DFT results

Within r2SCAN meta-GGA, amorphous TiN with one added In atom (relaxed from the largest voids, mean over sites) (remark: a learned potential made the glass) is found to have an In Bader charge in the transition state for the lowest-barrier migration hop of -0.11 e.